Computed values

r2SCAN meta-GGA gives Mg6Sc5Y [Immm] an enthalpy of formation of -0.04 eV/atom.